According to r2SCAN meta-GGA, the (101̄4) surface plane of beta-NaN₃ (N-terminated, with NaN beneath) has a height of occupied surface states above the valence-band maximum (VBM) of 0.38 eV and a mean in-plane tensile surface stress of -0.6 N/m.

At the r2SCAN+rVV10 level, the (011) surface plane of AsPO₄ (space group Pnma) (As-terminated, with O beneath) shows a height of occupied surface states above the valence-band maximum (VBM) of 0.49 eV and a mean in-plane tensile surface stress of -0.7 N/m.

According to r2SCAN meta-GGA, the (101̄0) surface plane of BaCaMgF₆ (space group P3̄1c) (terminated by Mg (out of CaMg), with 2 F, 2 F, Ca (out of CaMg) and 2 F beneath) has a height of occupied surface states above the valence-band maximum (VBM) of 0.51 eV, an energy of the lowest unoccupied surface state below the CBM of 0.20 eV and a mean in-plane tensile surface stress of -0.4 N/m.

At the r2SCAN+rVV10 level, the (101) surface plane of K₂NaGaP₂ (space group Ibam) (P-terminated, with K₂NaGa beneath) shows a height of occupied surface states above the valence-band maximum (VBM) of 0.16 eV, an energy of the lowest unoccupied surface state below the CBM of 0.16 eV and a mean in-plane tensile surface stress of 0.2 N/m.

According to r2SCAN meta-GGA, the (210) surface plane of CsSrF₃ (space group Pm3̄m) (terminated by a half-occupied layer of CsF, with SrF₂ beneath) has a height of occupied surface states above the valence-band maximum (VBM) of 0.54 eV and a mean in-plane tensile surface stress of 0.3 N/m.

According to r2SCAN meta-GGA, the (110) surface of Tb3Si2S8I (space group C2/c) (ending in I over Tb) (remark: 4f levels left out) has a height of occupied surface states above the valence-band maximum (VBM) of 0.45 eV and a mean in-plane tensile surface stress of 0.2 N/m.

According to r2SCAN meta-GGA, the (20-1) surface of Al4SiO8 (space group C2/m) (ending in O over Al) has a height of occupied surface states above the valence-band maximum (VBM) of 0.99 eV and a mean in-plane tensile surface stress of 1.3 N/m.

At the r2SCAN meta-GGA level, the (101̄) surface plane of Sr₂SmSbO₆ (space group P2₁/c) (O-terminated, with O and O beneath) (remark: 4f levels left out) shows a height of occupied surface states above the valence-band maximum (VBM) of 0.46 eV, an energy of the lowest unoccupied surface state below the CBM of 1.21 eV and a mean in-plane tensile surface stress of 1.5 N/m.

According to r2SCAN meta-GGA, the (110) surface plane of rutile SnO₂ (O-terminated, with Sn₂O₂ beneath) has a height of occupied surface states above the valence-band maximum (VBM) of 0.55 eV and a mean in-plane tensile surface stress of 0.9 N/m.

According to r2SCAN meta-GGA, the (10-1) surface of Gd2Ti4O11 (space group C2/c) (ending in O over O and Gd) has a height of occupied surface states above the valence-band maximum (VBM) of 0.11 eV and a mean in-plane tensile surface stress of -0.2 N/m.

At the r2SCAN meta-GGA level, the (001) surface plane of Ca₂SiO₄ (space group P2₁/c) (O-terminated, with 2 Ca beneath) shows a height of occupied surface states above the valence-band maximum (VBM) of 0.88 eV, an energy of the lowest unoccupied surface state below the CBM of 0.70 eV and a mean in-plane tensile surface stress of 0.0 N/m.

At the r2SCAN meta-GGA level, the (010) surface plane of LiAuS (space group Fddd) (S-terminated, with a half-occupied layer of Li and 2 Au beneath) shows a height of occupied surface states above the valence-band maximum (VBM) of 0.23 eV and a mean in-plane tensile surface stress of 0.0 N/m.